{"formula": "KCaAl2F9", "sg": "C2221", "xc": "r²SCAN", "shear modulus [GPa]": 34, "Young's modulus [GPa]": 84}
{"formula": "LaNdCo3", "sg": "Cmc21", "case": "(010) face", "xc": "r²SCAN", "work function [eV]": 2.7}